{"formula": "Bi4Sb3Te", "sg": "P-3m1", "case": "(0001) surface", "xc": "r²SCAN", "remark": "on the Bi side of (0001), C nearest to Bi, O to Bi and Sb", "barrier to splitting gaseous CO2 in r2SCAN [eV]": 2.574, "barrier to splitting adsorbed CO2 in r2SCAN [eV]": 2.65, "transition-state energy for splitting CO2 in r2SCAN [eV]": 2.57, "energy of CO2's fragments side by side in r2SCAN [eV]": 1.95}
{"formula": "ScFe6Sn6", "sg": "P6/mmm", "case": "(10-10) surface", "xc": "r²SCAN", "remark": "on the ScFe2Sn2 side of (10−10), with the saddle 1.13 eV below the gas", "barrier to splitting gaseous CO2 in r2SCAN [eV]": 0.00}
{"formula": "(100) chalcopyrite CdGeAs2 surface", "sg": "I-42d", "xc": "r²SCAN", "remark": "on (100), C nearest to Cd, O to Ge", "barrier to splitting gaseous CO2 in r2SCAN [eV]": 1.017}
{"formula": "ZrNi4Sn", "sg": "F-43m", "case": "(100) surface", "xc": "r²SCAN", "remark": "on (100), with the saddle 0.71 eV below the gas", "barrier to splitting gaseous CO2 in r2SCAN [eV]": 0.00}